Computed values

Cu-Ta-Al compound CuTaAl6 (P4/mmm, #123) by MS-PBEl => formation energy -0.11 eV/atom
Zr-Nb-Mo compound Zr2NbMo5 (C2/m, #12) by MACE-MPA-0 (machine-learned potential) => formation energy 0.04 eV/atom
Pt-Cu compound PtCu (P4mm, #99) by vdW-DF => formation energy -0.12 eV/atom
AgSnBi (F-43m) by LDA => formation energy 0.03 eV/atom
Ta2NbTi3C3 (tantalum niobium titanium carbide) (P3m1, #156) by r2SCAN => formation energy -0.70 eV/atom
Ti-Mo-Al compound Ti2MoAl2 (Amm2, #38) by HSE06 (remark: doubtful: it includes the strain energy of another functional's geometry) => formation energy -0.27 eV/atom
Sr2P2O7 (C2/m, #12) by HSE06 => formation energy -2.91 eV/atom
V-Mo-Rh compound V6MoRh (Cmmm, #65) by PBEsol => formation energy -0.21 eV/atom
delafossite CuAlO2 (R-3m, #166) by LDA (remark: doubtful: it includes the strain energy of another functional's geometry) => formation energy -2.36 eV/atom
CsGaNH (P3m1, #156) by RPA@r2SCAN => formation energy -0.14 eV/atom
Al-Zr-In compound AlZrIn6 (P4/mmm, #123) by PBEsol => formation energy -0.06 eV/atom
AuAgSe4 (gold silver selenide) (P2/c, #13) by vdW-DF3-opt2 => formation energy -0.06 eV/atom
Pt-Cu-Ga compound PtCu2Ga (P4/mmm, #123) by PBEsol => formation energy -0.33 eV/atom
TiRu2 (Fd-3m) by WC => formation energy -0.14 eV/atom
InGa3PSb3 (Pmm2, #25) by HSE06 => formation energy -0.23 eV/atom
Mg3HfTi2Ir3Al3 (Imm2) by PET-OMAD-S+D3(BJ) (machine-learned potential) => formation energy -0.61 eV/atom
Zr-V-Ru compound ZrV2Ru3 (P4/mmm, #123) by optB88-vdW (remark: doubtful: it includes the strain energy of another functional's geometry) => formation energy -0.34 eV/atom
CsNaCd2Sb2 (P-3m1) by PBEsol => formation energy -0.36 eV/atom
TaSn3S4Se4 (P3m1, #156) by LDA (remark: doubtful: it includes the strain energy of another functional's geometry) => formation energy -0.57 eV/atom
Sr-Mg compound Sr5Mg (P4/mmm, #123) by PBEsol => formation energy -0.01 eV/atom
Ta-Au compound TaAu5 (Cmmm, #65) by optB88-vdW (remark: doubtful: it includes the strain energy of another functional's geometry) => formation energy 0.06 eV/atom
Y6AlGaSe4 (C2/m) by PET-MAD-S 1.6 (machine-learned potential) => formation energy -1.60 eV/atom
La3Y3Zn3AlIn2 (Imm2, #44) by MACE-MPA-0 (machine-learned potential) => formation energy -0.40 eV/atom
K2Li2PtO4 (potassium lithium platinum oxide) (C2/m, #12) by MACE-MPA-0 (machine-learned potential) => formation energy -1.44 eV/atom
KLuSe2 (potassium lutetium selenide) (P-3m1, #164) by r2SCAN+D3(BJ) => formation energy -1.98 eV/atom
RbYIn2F6 (R3) by SevenNet-0 (machine-learned potential) => formation energy -2.82 eV/atom
SrCl2 (strontium chloride) (Pnma, #62) by TM => formation energy -2.64 eV/atom; vs expt.: SrCl2 (cubic, Fm-3m): formation enthalpy = -828.9 kJ/mol, or -2.864 eV/atom (298 K)
SnPS3 (R-3, #148) by rVV10 => formation energy -0.45 eV/atom
Ta-V-Sn compound Ta3VSn4 (Amm2, #38) by r2SCAN => formation energy 0.07 eV/atom
Ti-Au-Al compound TiAuAl (F-43m, #216) by BEEF-vdW => formation energy -0.31 eV/atom
Be2LiGaSe4 (beryllium lithium gallium selenide) (I-42m, #121) by MACE-MPA-0+D3(BJ) (machine-learned potential) => formation energy -0.83 eV/atom
Lu2ScBiO6 (lutetium scandium bismuth oxide) (R3, #146) by MACE-MPA-0+D3(BJ) (machine-learned potential) => formation energy -3.23 eV/atom